[ωB97M-V//ωB97X-D3(BJ)] gas-phase release of a singly charged hydrogen cation from TaH2Cl⁺ to form TaHCl (remark: not checked against measurements; a ground state's spin is unsure): E_diss at 0 K = 8.97 eV